Relaxed structures from a DFT study of the reaction O-Co(C5H5)* + H2O → O-Co(OH)* + CpH (co-reactant's ligand exchange; following O-H* + CoCp2 → O-Co(C5H5)* + CpH; the grafted Co is bonded to two O of the surface) on hydroxylated monoclinic HfO2(-111), with 2.3 terminal OH and 2.3 bridging OH per nm²

They can include metastable forms and reference structures, such as a clean host or a free molecule. Learned potentials proposed many of the starting structures, and made any amorphous part.

A slab (C5CoH16Hf36O78, net moment 1 μB), relaxed in r2SCAN+rVV10 with the first 45 atoms held:
136
Lattice="11.8704 0 0 -4.9449 11.0328 0 0 0 27.5" pbc="T T F"
H 5.751 0.775 6.004
H 0.148 4.439 6
H 6.411 8.122 6.001
O 6.536 0.742 6.556
O 0.933 4.409 6.553
O 7.196 8.091 6.554
H 7.313 2.317 6.789
H 1.708 5.995 6.787
H -3.897 9.674 6.787
O 7.827 3.063 7.194
O 2.221 6.74 7.193
O -3.384 10.418 7.194
O 10.59 0.437 7.717
O 4.985 4.115 7.717
O -0.62 7.793 7.717
O 4.18 0.523 7.891
O -1.425 4.201 7.891
O 4.84 7.878 7.891
O 1.743 1.992 8.309
Hf 9.5 2.307 8.263
O 8.008 5.67 8.308
Hf 3.895 5.984 8.263
O 2.403 9.348 8.307
Hf -1.71 9.662 8.263
Hf 6.26 0.164 8.485
O 8.253 0.694 8.528
Hf 3.756 2.563 8.468
Hf 0.655 3.841 8.484
O 2.648 4.372 8.528
Hf -1.849 6.241 8.467
Hf 6.92 7.519 8.484
O -2.957 8.05 8.527
Hf 4.416 9.918 8.467
Hf 0.508 0.409 8.787
Hf 6.774 4.087 8.787
Hf 1.168 7.764 8.787
O 5.817 2.115 9.188
O 0.213 5.793 9.187
O 6.478 9.47 9.187
O -0.555 2.245 9.378
O 5.71 5.923 9.378
O 0.105 9.6 9.378
O 8.502 3.201 9.728
O 2.897 6.879 9.728
O -2.708 10.556 9.728
O 3.697 2.766 10.435
O -1.905 6.448 10.439
O 4.357 10.118 10.433
O 6.611 0.146 10.784
O 1.007 3.827 10.79
O 7.277 7.497 10.791
O 0.206 0.3 10.938
O 6.471 3.979 10.938
O 0.867 7.655 10.941
Hf 5.49 1.977 11.294
Hf -0.121 5.661 11.308
Hf 6.156 9.328 11.294
Hf -0.266 2.276 11.542
Hf 6 5.957 11.545
O 4.226 0.414 11.624
O -1.381 4.089 11.617
O 4.885 7.769 11.618
Hf 0.392 9.632 11.551
O 9.625 1.681 11.672
Hf 8.511 3.495 11.749
O 4.018 5.361 11.674
O -1.579 9.035 11.685
Hf 2.907 7.173 11.751
Hf -2.698 10.845 11.754
Hf 8.361 0.119 11.978
Hf 2.754 3.798 11.983
Hf -2.836 7.469 12.007
O 1.774 1.791 12.357
O 8.035 5.471 12.363
O 2.426 9.15 12.361
O 7.233 1.949 12.497
O 1.632 5.63 12.512
O -3.97 9.302 12.488
O 4.553 3.016 12.844
O 5.208 10.366 12.84
O -1.053 6.668 12.872
O -0.274 2.531 13.574
O 5.982 6.213 13.579
O 0.374 9.894 13.587
O 8.799 3.503 13.904
O 3.202 7.204 13.922
O -2.401 10.885 13.938
O 2.427 3.662 14.082
O -3.16 7.331 14.107
O 3.085 11.02 14.079
Hf 1.473 1.678 14.51
Hf 7.737 5.358 14.508
Hf 2.123 9.036 14.509
O 5.6 1.413 14.724
O 6.233 8.755 14.719
Hf 7.594 1.936 14.791
Hf 4.495 3.23 14.805
O 0 5.057 14.777
Hf 1.994 5.606 14.8
Hf -3.658 9.289 14.817
Hf 5.139 10.57 14.803
Hf -1.108 6.837 14.881
O 0.223 0.106 14.998
Hf -1.265 3.442 15.036
O 6.509 3.782 15.011
Hf 5.008 7.148 15.039
O 0.913 7.445 15.021
Hf -0.584 10.873 15.04
O 9.656 1.568 15.415
O 4.062 5.252 15.412
O -1.495 8.952 15.425
O 3.273 1.686 15.577
O -2.355 5.262 15.563
O 3.914 9.023 15.58
O 0.42 2.701 16.103
O 6.705 6.423 16.099
O 1.1 10.108 16.091
H 0.94 3.447 16.5
H 7.243 7.175 16.474
H 1.62 10.863 16.483
O 7.299 1.353 16.725
O 1.723 5.002 16.733
O -3.735 8.678 16.666
Co -2.012 8.348 17.182
H 8.088 1.311 17.271
H 2.516 4.96 17.275
H -0.221 6.025 17.391
H 0.749 8.487 17.81
C -0.758 6.834 17.873
C -0.187 8.113 18.194
H 9.113 5.983 18.395
C -2.042 6.787 18.484
C -1.085 8.826 19.02
C -2.25 8.023 19.175
H -0.94 9.825 19.402
H -3.158 8.309 19.683

A slab (C5CoH16Hf36O78, net moment 1 μB), relaxed in r2SCAN+rVV10 with the first 45 atoms held:
136
Lattice="11.8704 0 0 -4.9449 11.0328 0 0 0 27.5" pbc="T T F"
H 5.751 0.775 6.004
H 0.148 4.439 6
H 6.411 8.122 6.001
O 6.536 0.742 6.556
O 0.933 4.409 6.553
O 7.196 8.091 6.554
H 7.313 2.317 6.789
H 1.708 5.995 6.787
H -3.897 9.674 6.787
O 7.827 3.063 7.194
O 2.221 6.74 7.193
O -3.384 10.418 7.194
O 10.59 0.437 7.717
O 4.985 4.115 7.717
O -0.62 7.793 7.717
O 4.18 0.523 7.891
O -1.425 4.201 7.891
O 4.84 7.878 7.891
O 1.743 1.992 8.309
Hf 9.5 2.307 8.263
O 8.008 5.67 8.308
Hf 3.895 5.984 8.263
O 2.403 9.348 8.307
Hf -1.71 9.662 8.263
Hf 6.26 0.164 8.485
O 8.253 0.694 8.528
Hf 3.756 2.563 8.468
Hf 0.655 3.841 8.484
O 2.648 4.372 8.528
Hf -1.849 6.241 8.467
Hf 6.92 7.519 8.484
O -2.957 8.05 8.527
Hf 4.416 9.918 8.467
Hf 0.508 0.409 8.787
Hf 6.774 4.087 8.787
Hf 1.168 7.764 8.787
O 5.817 2.115 9.188
O 0.213 5.793 9.187
O 6.478 9.47 9.187
O -0.555 2.245 9.378
O 5.71 5.923 9.378
O 0.105 9.6 9.378
O 8.502 3.201 9.728
O 2.897 6.879 9.728
O -2.708 10.556 9.728
O 3.698 2.761 10.435
O -1.905 6.442 10.434
O 4.355 10.12 10.432
O 6.61 0.15 10.791
O 1.01 3.82 10.788
O 7.273 7.496 10.786
O 0.205 0.303 10.936
O 6.472 3.978 10.938
O 0.866 7.657 10.942
Hf 5.491 1.976 11.295
Hf -0.111 5.653 11.292
Hf 6.151 9.331 11.291
Hf -0.267 2.274 11.546
Hf 5.998 5.954 11.547
O 4.227 0.412 11.626
O -1.379 4.089 11.616
O 4.886 7.767 11.62
Hf 0.388 9.634 11.577
O 9.624 1.684 11.676
O 4.02 5.359 11.672
Hf 2.905 7.174 11.749
O -1.582 9.033 11.681
Hf 8.513 3.496 11.75
Hf -2.693 10.846 11.755
Hf 8.359 0.122 11.979
Hf 2.757 3.797 11.982
Hf -2.847 7.473 11.985
O 1.774 1.785 12.365
O 8.038 5.471 12.36
O 2.426 9.153 12.357
O 7.232 1.955 12.51
O 1.632 5.63 12.5
O -3.971 9.308 12.476
O 4.557 3.01 12.844
O -1.046 6.673 12.845
O 5.205 10.365 12.835
O -0.277 2.536 13.577
O 5.988 6.205 13.582
O 0.351 9.87 13.616
O 8.805 3.52 13.92
O 3.207 7.193 13.916
O -2.381 10.867 13.957
O 2.429 3.669 14.073
O -3.155 7.34 14.081
O 3.087 11.022 14.077
Hf 1.475 1.676 14.512
Hf 7.743 5.362 14.509
Hf 2.118 9.031 14.5
O 0 5.05 14.749
O 6.239 8.751 14.705
O 5.589 1.401 14.778
Hf 7.588 1.931 14.802
Hf 4.496 3.231 14.803
Hf 1.996 5.6 14.805
Hf -1.096 6.842 14.809
Hf -3.659 9.29 14.797
Hf 5.137 10.569 14.796
O 0.215 0.112 14.972
Hf -1.259 3.449 15.041
O 6.515 3.781 15.009
Hf 5.005 7.151 15.035
O 0.914 7.427 15.014
Hf -0.607 10.856 15.136
O 9.653 1.569 15.417
O 4.064 5.253 15.421
O -1.466 8.861 15.473
O 3.258 1.72 15.571
O -2.336 5.319 15.576
O 3.926 9.014 15.568
O 0.423 2.701 16.109
O 6.709 6.421 16.099
O 1.173 10.074 16.07
H 0.939 3.46 16.495
H 7.251 7.139 16.506
H 1.687 10.823 16.473
O 7.308 1.349 16.745
O 1.708 4.997 16.734
O -3.732 8.755 16.667
Co -2.114 9.392 17.202
H 8.108 1.32 17.276
H 2.505 4.95 17.268
H 4.689 0.616 17.602
C -0.905 10.878 18.006
H 2.057 0.868 18.155
H 0.5 9.161 18.321
C 2.681 0.021 18.397
C -0.467 9.597 18.507
C -2.659 9.881 19.106
C -1.537 9.006 19.203
H -3.658 9.669 19.455
H -1.539 8.022 19.647

A slab (C5CoH16Hf36O78, net moment 1 μB), relaxed in r2SCAN+rVV10 with the first 45 atoms held:
136
Lattice="11.8704 0 0 -4.9449 11.0328 0 0 0 27.5" pbc="T T F"
H 5.751 0.775 6.004
H 0.148 4.439 6
H 6.411 8.122 6.001
O 6.536 0.742 6.556
O 0.933 4.409 6.553
O 7.196 8.091 6.554
H 7.313 2.317 6.789
H 1.708 5.995 6.787
H -3.897 9.674 6.787
O 7.827 3.063 7.194
O 2.221 6.74 7.193
O -3.384 10.418 7.194
O 10.59 0.437 7.717
O 4.985 4.115 7.717
O -0.62 7.793 7.717
O 4.18 0.523 7.891
O -1.425 4.201 7.891
O 4.84 7.878 7.891
O 1.743 1.992 8.309
Hf 9.5 2.307 8.263
O 8.008 5.67 8.308
Hf 3.895 5.984 8.263
O 2.403 9.348 8.307
Hf -1.71 9.662 8.263
Hf 6.26 0.164 8.485
O 8.253 0.694 8.528
Hf 3.756 2.563 8.468
Hf 0.655 3.841 8.484
O 2.648 4.372 8.528
Hf -1.849 6.241 8.467
Hf 6.92 7.519 8.484
O -2.957 8.05 8.527
Hf 4.416 9.918 8.467
Hf 0.508 0.409 8.787
Hf 6.774 4.087 8.787
Hf 1.168 7.764 8.787
O 5.817 2.116 9.188
O 0.213 5.793 9.187
O 6.478 9.47 9.187
O -0.556 2.245 9.378
O 5.71 5.923 9.378
O 0.104 9.6 9.378
O 8.502 3.201 9.728
O 2.897 6.879 9.728
O -2.708 10.556 9.728
O 3.697 2.765 10.435
O -1.91 6.439 10.434
O 4.362 10.116 10.433
O 6.613 0.157 10.787
O 1.005 3.822 10.788
O 7.273 7.502 10.788
O 0.206 0.298 10.939
O 6.472 3.975 10.939
O 0.862 7.653 10.939
Hf 5.486 1.978 11.295
Hf -0.114 5.655 11.294
Hf 6.156 9.33 11.296
Hf -0.27 2.272 11.549
Hf 5.994 5.953 11.547
O 4.223 0.415 11.613
O -1.38 4.088 11.623
O 4.887 7.769 11.625
Hf 0.394 9.633 11.553
O 9.619 1.681 11.673
Hf 8.514 3.498 11.747
O 4.018 5.361 11.674
O -1.585 9.034 11.678
Hf 2.903 7.181 11.758
Hf -2.694 10.849 11.758
Hf 8.362 0.106 11.979
Hf 2.753 3.8 11.983
Hf -2.85 7.472 11.986
O 2.431 9.156 12.346
O 1.766 1.792 12.361
O 8.033 5.469 12.359
O 7.232 1.953 12.523
O 1.628 5.63 12.501
O -3.971 9.306 12.507
O 4.551 3.013 12.844
O -1.06 6.679 12.844
O 5.219 10.363 12.844
O -0.299 2.507 13.586
O 5.979 6.197 13.58
O 0.372 9.893 13.574
O 8.799 3.519 13.917
O 3.194 7.195 13.925
O -2.405 10.879 13.943
O 2.417 3.662 14.075
O -3.188 7.33 14.084
O 3.102 11.019 14.071
Hf 1.474 1.674 14.514
Hf 7.73 5.358 14.515
Hf 2.1 9.057 14.543
O 5.594 1.408 14.748
O -0.019 5.053 14.739
O 6.256 8.744 14.731
Hf 7.582 1.924 14.751
Hf 4.485 3.218 14.807
Hf 1.978 5.603 14.798
Hf -1.116 6.88 14.807
Hf -3.616 9.282 14.802
Hf 5.154 10.557 14.809
O 0.235 0.093 15.022
Hf -1.265 3.459 15.041
O 6.513 3.767 15.027
Hf 4.996 7.148 15.03
O 0.892 7.425 14.995
Hf -0.569 10.811 15.096
O 4.051 5.244 15.419
O -1.561 8.898 15.421
O 9.616 1.576 15.453
O 3.253 1.697 15.576
O -2.35 5.333 15.58
O 3.934 9.016 15.575
O 1.108 10.033 16.018
O 0.411 2.709 16.107
O 6.677 6.395 16.102
H 0.926 3.462 16.499
H 7.188 7.151 16.495
O 1.691 5.02 16.736
O 7.955 8.709 16.742
O 7.295 1.315 16.764
H 8.121 1.319 17.258
H 2.499 4.977 17.254
H -3.11 8.625 17.259
Co 5.991 0.11 17.511
H -1.832 10.964 17.684
C -0.892 11.03 18.216
H 4.341 2.194 18.434
H -0.261 8.889 18.466
C 4.67 1.192 18.661
C -0.099 9.929 18.705
C 5.828 0.833 19.426
C 0.963 10.447 19.484
H 6.526 1.529 19.867
H 1.74 9.869 19.959

A slab (C5CoH16Hf36O78, net moment 1 μB), relaxed in r2SCAN+rVV10 with the first 45 atoms held:
136
Lattice="11.8704 0 0 -4.9449 11.0328 0 0 0 27.5" pbc="T T F"
H 5.751 0.775 6.004
H 0.148 4.439 6
H 6.411 8.122 6.001
O 6.536 0.742 6.556
O 0.933 4.409 6.553
O 7.196 8.091 6.554
H 7.313 2.317 6.789
H 1.708 5.995 6.787
H -3.897 9.674 6.787
O 7.827 3.063 7.194
O 2.221 6.74 7.193
O -3.384 10.418 7.194
O 10.59 0.437 7.717
O 4.985 4.115 7.717
O -0.62 7.793 7.717
O 4.18 0.523 7.891
O -1.425 4.201 7.891
O 4.84 7.878 7.891
O 1.743 1.992 8.309
Hf 9.5 2.307 8.263
O 8.008 5.67 8.308
Hf 3.895 5.984 8.263
O 2.403 9.348 8.307
Hf -1.71 9.662 8.263
Hf 6.26 0.164 8.485
O 8.253 0.694 8.528
Hf 3.756 2.563 8.468
Hf 0.655 3.841 8.484
O 2.648 4.372 8.528
Hf -1.849 6.241 8.467
Hf 6.92 7.519 8.484
O -2.957 8.05 8.527
Hf 4.416 9.918 8.467
Hf 0.508 0.409 8.787
Hf 6.774 4.087 8.787
Hf 1.168 7.764 8.787
O 5.817 2.115 9.188
O 0.213 5.793 9.187
O 6.478 9.47 9.187
O -0.555 2.245 9.378
O 5.71 5.923 9.378
O 0.105 9.6 9.378
O 8.502 3.201 9.728
O 2.897 6.879 9.728
O -2.708 10.556 9.728
O 3.697 2.765 10.435
O -1.905 6.448 10.439
O 4.357 10.118 10.433
O 6.611 0.146 10.784
O 1.007 3.827 10.79
O 7.277 7.497 10.791
O 0.206 0.3 10.938
O 6.471 3.979 10.938
O 0.867 7.655 10.941
Hf 5.49 1.977 11.294
Hf -0.122 5.661 11.308
Hf 6.156 9.328 11.294
Hf -0.267 2.276 11.542
Hf 6 5.957 11.545
O 4.226 0.414 11.625
O -1.381 4.089 11.617
O 4.884 7.769 11.618
Hf 0.392 9.631 11.551
O 9.625 1.681 11.671
Hf 8.511 3.496 11.749
O 4.018 5.361 11.674
O -1.579 9.035 11.684
Hf 2.906 7.173 11.75
Hf -2.698 10.845 11.754
Hf 8.361 0.119 11.978
Hf 2.754 3.798 11.982
Hf -2.836 7.469 12.007
O 1.774 1.791 12.357
O 8.035 5.471 12.363
O 2.426 9.15 12.361
O 7.233 1.949 12.498
O 1.632 5.63 12.513
O -3.97 9.302 12.488
O 4.553 3.016 12.844
O 5.207 10.365 12.84
O -1.053 6.669 12.872
O -0.274 2.531 13.573
O 5.981 6.213 13.579
O 0.372 9.891 13.587
O 8.799 3.503 13.904
O 3.202 7.205 13.922
O -2.401 10.884 13.938
O 2.427 3.661 14.081
O -3.159 7.332 14.108
O 3.084 11.02 14.08
Hf 1.473 1.678 14.51
Hf 7.736 5.358 14.508
Hf 2.122 9.036 14.51
O 5.6 1.412 14.724
O 6.233 8.755 14.718
Hf 7.594 1.936 14.79
Hf 4.495 3.23 14.805
O -0.001 5.057 14.776
Hf 1.994 5.606 14.798
Hf -3.658 9.289 14.818
Hf 5.138 10.57 14.803
Hf -1.107 6.837 14.881
O 0.223 0.106 15
Hf -1.265 3.442 15.036
O 6.509 3.781 15.01
Hf 5.008 7.149 15.039
O 0.913 7.445 15.023
Hf -0.584 10.873 15.039
O 9.656 1.568 15.415
O 4.062 5.252 15.41
O -1.499 8.953 15.432
O 3.272 1.686 15.576
O -2.355 5.262 15.563
O 3.914 9.023 15.58
O 0.42 2.701 16.102
O 6.704 6.423 16.098
O 1.098 10.107 16.091
H 0.94 3.447 16.499
H 7.241 7.176 16.473
H 1.619 10.863 16.483
O 7.297 1.353 16.725
O 1.724 4.998 16.731
O -3.74 8.677 16.667
Co -2.018 8.341 17.185
H 8.087 1.31 17.27
H 2.517 4.956 17.272
H -0.201 6.035 17.38
H 0.738 8.505 17.829
C -0.751 6.834 17.867
C -0.196 8.116 18.204
H 9.128 5.954 18.368
C -2.037 6.764 18.471
C -1.106 8.809 19.032
C -2.264 7.992 19.171
H -0.975 9.806 19.425
H -3.179 8.263 19.676

A slab (C5CoH18Hf36O79, net moment 1 μB), relaxed in r2SCAN+rVV10 with the first 45 atoms held:
139
Lattice="11.8704 0 0 -4.9449 11.0328 0 0 0 27.5" pbc="T T F"
H 5.751 0.775 6.004
H 0.148 4.439 6
H 6.411 8.122 6.001
O 6.536 0.742 6.556
O 0.933 4.409 6.553
O 7.196 8.091 6.554
H 7.313 2.317 6.789
H 1.708 5.995 6.787
H -3.897 9.674 6.787
O 7.827 3.063 7.194
O 2.221 6.74 7.193
O -3.384 10.418 7.194
O 10.59 0.437 7.717
O 4.985 4.115 7.717
O -0.62 7.793 7.717
O 4.18 0.523 7.891
O -1.425 4.201 7.891
O 4.84 7.878 7.891
O 1.743 1.992 8.309
Hf 9.5 2.307 8.263
O 8.008 5.67 8.308
Hf 3.895 5.984 8.263
O 2.403 9.348 8.307
Hf -1.71 9.662 8.263
Hf 6.26 0.164 8.485
O 8.253 0.694 8.528
Hf 3.756 2.563 8.468
Hf 0.655 3.841 8.484
O 2.648 4.372 8.528
Hf -1.849 6.241 8.467
Hf 6.92 7.519 8.484
O -2.957 8.05 8.527
Hf 4.416 9.918 8.467
Hf 0.508 0.409 8.787
Hf 6.774 4.087 8.787
Hf 1.168 7.764 8.787
O 5.817 2.115 9.188
O 0.213 5.793 9.187
O 6.478 9.47 9.187
O -0.555 2.245 9.378
O 5.71 5.923 9.378
O 0.105 9.6 9.378
O 8.502 3.201 9.728
O 2.897 6.879 9.728
O -2.708 10.556 9.728
O 3.699 2.764 10.433
O -1.907 6.447 10.44
O 4.359 10.119 10.432
O 6.611 0.151 10.786
O 1.006 3.826 10.794
O 7.28 7.496 10.795
O 0.206 0.299 10.938
O 6.472 3.98 10.938
O 0.866 7.658 10.944
Hf 5.491 1.974 11.293
Hf -0.128 5.666 11.314
Hf 6.16 9.328 11.292
Hf -0.267 2.275 11.539
Hf 6 5.958 11.546
O 4.223 0.414 11.613
O -1.384 4.086 11.617
O 4.888 7.769 11.611
Hf 0.388 9.637 11.575
O 9.622 1.683 11.671
Hf 8.508 3.495 11.748
O 4.019 5.36 11.67
Hf 2.909 7.181 11.741
O -1.579 9.032 11.691
Hf -2.693 10.841 11.754
Hf 8.361 0.122 11.974
Hf 2.757 3.796 11.971
Hf -2.828 7.462 12.018
O 2.426 9.16 12.35
O 1.778 1.786 12.356
O 8.032 5.47 12.369
O 7.226 1.952 12.507
O 1.638 5.635 12.505
O -3.967 9.301 12.492
O 4.552 3.008 12.844
O 5.206 10.36 12.836
O -1.058 6.652 12.88
O -0.275 2.52 13.569
O 5.975 6.205 13.586
O 0.358 9.906 13.608
O 8.794 3.506 13.906
O 3.223 7.202 13.898
O -2.384 10.881 13.951
O 2.419 3.672 14.069
O -3.153 7.331 14.123
O 3.091 11.03 14.074
Hf 1.476 1.672 14.497
Hf 7.734 5.356 14.507
Hf 2.116 9.045 14.487
O 0.001 5.036 14.749
Hf 1.994 5.621 14.737
O 6.239 8.752 14.72
O 5.587 1.415 14.79
Hf 7.583 1.931 14.802
Hf 4.49 3.238 14.8
Hf -3.656 9.295 14.807
Hf 5.138 10.571 14.795
Hf -1.105 6.846 14.919
O 0.919 7.441 14.924
O 0.215 0.115 14.977
Hf -1.271 3.445 15.015
O 6.506 3.785 15.014
Hf 5.001 7.158 15.038
Hf -0.612 10.868 15.132
O 9.655 1.571 15.421
O 4.022 5.259 15.431
O -1.475 8.903 15.477
O 3.251 1.736 15.565
O 9.497 5.26 15.591
O 3.921 9.017 15.566
O 0.416 2.699 16.116
O 6.694 6.417 16.108
O 1.166 10.071 16.068
H 0.925 3.444 16.498
H 7.236 7.14 16.506
H 1.682 10.814 16.477
O 7.315 1.349 16.748
O -3.727 8.757 16.681
O 1.639 5.211 16.768
H 0.346 6.067 17.142
O -0.524 6.587 17.133
Co -2.131 9.464 17.2
H 8.124 1.313 17.264
H 2.428 5.227 17.316
H 4.688 0.68 17.55
H -1.191 6.017 17.533
H 2.046 0.993 18.03
C -0.928 10.969 17.97
C 2.652 0.149 18.322
H 0.445 9.245 18.381
C -0.516 9.706 18.535
C -2.719 10.044 19.067
C -1.61 9.16 19.228
H -3.728 9.856 19.398
H -1.637 8.193 19.706

A slab (C5CoH18Hf36O79, net moment 1 μB), relaxed in r2SCAN+rVV10 with the first 45 atoms held:
139
Lattice="11.8704 0 0 -4.9449 11.0328 0 0 0 27.5" pbc="T T F"
H 5.751 0.775 6.004
H 0.148 4.439 6
H 6.411 8.122 6.001
O 6.536 0.742 6.556
O 0.933 4.409 6.553
O 7.196 8.091 6.554
H 7.313 2.317 6.789
H 1.708 5.995 6.787
H -3.897 9.674 6.787
O 7.827 3.063 7.194
O 2.221 6.74 7.193
O -3.384 10.418 7.194
O 10.59 0.437 7.717
O 4.985 4.115 7.717
O -0.62 7.793 7.717
O 4.18 0.523 7.891
O -1.425 4.201 7.891
O 4.84 7.878 7.891
O 1.743 1.992 8.309
Hf 9.5 2.307 8.263
O 8.008 5.67 8.308
Hf 3.895 5.984 8.263
O 2.403 9.348 8.307
Hf -1.71 9.662 8.263
Hf 6.26 0.164 8.485
O 8.253 0.694 8.528
Hf 3.756 2.563 8.468
Hf 0.655 3.841 8.484
O 2.648 4.372 8.528
Hf -1.849 6.241 8.467
Hf 6.92 7.519 8.484
O -2.957 8.05 8.527
Hf 4.416 9.918 8.467
Hf 0.508 0.409 8.787
Hf 6.774 4.087 8.787
Hf 1.168 7.764 8.787
O 5.817 2.115 9.188
O 0.213 5.793 9.187
O 6.478 9.47 9.187
O -0.555 2.245 9.378
O 5.71 5.923 9.378
O 0.105 9.6 9.378
O 8.502 3.201 9.728
O 2.897 6.879 9.728
O -2.708 10.556 9.728
O 3.699 2.766 10.433
O -1.907 6.45 10.439
O 4.361 10.122 10.431
O 6.611 0.151 10.784
O 1.007 3.825 10.794
O 7.282 7.496 10.795
O 0.207 0.3 10.939
O 6.473 3.98 10.939
O 0.866 7.659 10.944
Hf 5.491 1.974 11.292
Hf -0.128 5.666 11.314
Hf 6.161 9.328 11.292
Hf -0.267 2.277 11.542
Hf 6.001 5.959 11.545
O 4.222 0.414 11.611
O -1.385 4.085 11.61
O 4.888 7.77 11.604
Hf 0.388 9.637 11.573
O 9.624 1.682 11.673
Hf 8.509 3.493 11.749
O 4.02 5.36 11.671
Hf 2.909 7.181 11.74
O -1.578 9.032 11.694
Hf -2.694 10.841 11.754
Hf 8.361 0.123 11.973
Hf 2.758 3.797 11.972
Hf -2.826 7.462 12.018
O 2.427 9.161 12.346
O 1.777 1.785 12.359
O 8.034 5.47 12.37
O 7.225 1.949 12.506
O 1.638 5.635 12.504
O -3.967 9.302 12.492
O 4.552 3.006 12.844
O 5.205 10.357 12.838
O -1.061 6.644 12.88
O -0.273 2.54 13.573
O 5.98 6.215 13.583
O 0.362 9.917 13.606
O 8.796 3.495 13.903
O 3.236 7.205 13.894
O -2.381 10.876 13.955
O 2.421 3.677 14.07
O -3.15 7.341 14.127
O 3.093 11.031 14.075
Hf 1.476 1.679 14.497
Hf 7.736 5.352 14.503
Hf 2.122 9.046 14.479
Hf 1.999 5.627 14.738
O 6.243 8.758 14.731
O 5.59 1.413 14.794
Hf 7.587 1.929 14.804
Hf 4.492 3.24 14.8
O 0.007 5.046 14.782
Hf -3.655 9.299 14.81
Hf 5.139 10.574 14.797
Hf -1.115 6.835 14.922
O 0.922 7.45 14.879
O 0.216 0.122 14.97
Hf -1.272 3.45 15.031
O 6.507 3.783 15.01
Hf 5.006 7.16 15.039
Hf -0.607 10.87 15.125
O 9.658 1.571 15.426
O 4.031 5.26 15.426
O -1.467 8.905 15.508
O 3.253 1.736 15.562
O 9.5 5.255 15.556
O 3.921 9.017 15.568
O 0.424 2.699 16.119
O 6.699 6.411 16.106
O 1.158 10.054 16.08
H 0.924 3.445 16.508
H 7.242 7.118 16.522
H 1.679 10.798 16.482
O 7.315 1.338 16.747
O -3.725 8.796 16.694
O 1.66 5.245 16.771
H 0.36 6.139 17.144
O -0.492 6.68 17.121
Co -2.13 9.485 17.221
H 8.122 1.313 17.269
H 2.454 5.241 17.312
H -0.264 7.573 17.417
H 4.681 0.714 17.565
H 2.029 1.024 17.994
C -0.94 11.012 17.991
C 2.634 0.189 18.313
H 0.461 9.349 18.517
C -0.533 9.765 18.591
C -2.748 10.095 19.068
C -1.64 9.219 19.268
H -3.763 9.907 19.381
H -1.673 8.262 19.767

A slab (C5CoH18Hf36O79, net moment 1 μB), relaxed in r2SCAN+rVV10 with the first 45 atoms held:
139
Lattice="11.8704 0 0 -4.9449 11.0328 0 0 0 27.5" pbc="T T F"
H 5.751 0.775 6.004
H 0.148 4.439 6
H 6.411 8.122 6.001
O 6.536 0.742 6.556
O 0.933 4.409 6.553
O 7.196 8.091 6.554
H 7.313 2.317 6.789
H 1.708 5.995 6.787
H -3.897 9.674 6.787
O 7.827 3.063 7.194
O 2.221 6.74 7.193
O -3.384 10.418 7.194
O 10.59 0.437 7.717
O 4.985 4.115 7.717
O -0.62 7.793 7.717
O 4.18 0.523 7.891
O -1.425 4.201 7.891
O 4.84 7.878 7.891
O 1.743 1.992 8.309
Hf 9.5 2.307 8.263
O 8.008 5.67 8.308
Hf 3.895 5.984 8.263
O 2.403 9.348 8.307
Hf -1.71 9.662 8.263
Hf 6.26 0.164 8.485
O 8.253 0.694 8.528
Hf 3.756 2.563 8.468
Hf 0.655 3.841 8.484
O 2.648 4.372 8.528
Hf -1.849 6.241 8.467
Hf 6.92 7.519 8.484
O -2.957 8.05 8.527
Hf 4.416 9.918 8.467
Hf 0.508 0.409 8.787
Hf 6.774 4.087 8.787
Hf 1.168 7.764 8.787
O 5.817 2.115 9.188
O 0.213 5.793 9.187
O 6.478 9.47 9.187
O -0.555 2.245 9.378
O 5.71 5.923 9.378
O 0.105 9.6 9.378
O 8.502 3.201 9.728
O 2.897 6.879 9.728
O -2.708 10.556 9.728
O 3.693 2.763 10.431
O -1.902 6.448 10.441
O 4.357 10.113 10.429
O 6.61 0.144 10.779
O 1.009 3.832 10.795
O 7.277 7.496 10.798
O 0.204 0.298 10.935
O 6.469 3.985 10.94
O 0.867 7.652 10.941
Hf 5.492 1.974 11.285
Hf -0.121 5.664 11.307
Hf 6.158 9.326 11.292
Hf -0.267 2.275 11.541
Hf 0.391 9.629 11.548
O 4.226 0.409 11.622
O -1.378 4.09 11.616
Hf 5.996 5.961 11.58
O 4.883 7.768 11.613
O 9.628 1.685 11.669
Hf 8.508 3.503 11.746
O 4.014 5.36 11.684
Hf 2.916 7.177 11.749
O -1.58 9.029 11.684
Hf -2.699 10.837 11.753
Hf 8.364 0.126 11.963
Hf 2.753 3.792 11.98
Hf -2.84 7.466 12.013
O 1.771 1.78 12.352
O 8.036 5.476 12.364
O 2.425 9.15 12.354
O 7.232 1.958 12.482
O 1.638 5.638 12.528
O -3.974 9.3 12.494
O 4.542 3 12.823
O 5.212 10.365 12.831
O -1.048 6.656 12.882
O -0.272 2.533 13.575
O 5.98 6.223 13.613
O 0.365 9.878 13.586
O 8.805 3.503 13.895
O -2.402 10.875 13.94
O 8.029 0.01 14.046
O 3.224 7.232 13.953
O 2.395 3.636 14.078
O -3.154 7.338 14.111
Hf 1.48 1.669 14.5
Hf 7.72 5.363 14.506
Hf 2.123 9.053 14.494
O 5.61 1.383 14.704
Hf 7.596 1.937 14.781
Hf 4.504 3.202 14.776
O 0.028 5.058 14.835
Hf 2.023 5.609 14.765
O 6.211 8.757 14.77
Hf -3.67 9.28 14.832
Hf 5.14 10.6 14.789
Hf -1.096 6.838 14.886
O 0.226 0.109 15.002
Hf -1.272 3.452 15.027
O 6.516 3.762 15.002
O 0.932 7.442 15.029
Hf -0.586 10.862 15.042
Hf 4.986 7.159 15.152
O 4.081 5.165 15.284
O 9.656 1.584 15.422
O -1.494 8.945 15.44
O 3.273 1.675 15.581
O -2.346 5.265 15.55
O 3.891 9.135 15.581
O 0.412 2.687 16.118
O 6.742 6.4 16.107
O 1.099 10.102 16.095
H 0.905 3.418 16.532
H 7.268 7.143 16.507
H 1.621 10.867 16.472
O 7.296 1.337 16.715
O -3.726 8.688 16.687
O 1.918 5.208 16.818
H 2.635 4.654 17.143
H 3.127 6.457 17.217
O 3.893 7.087 17.163
Co -2.007 8.337 17.196
H 8.09 1.3 17.255
H 3.55 7.983 17.292
H -0.197 6.033 17.379
H 0.738 8.512 17.829
C -0.74 6.83 17.874
C -0.187 8.112 18.214
H 9.141 5.944 18.376
C -2.025 6.756 18.48
C -1.098 8.801 19.045
C -2.253 7.98 19.184
H -0.97 9.798 19.438
H -3.167 8.248 19.692
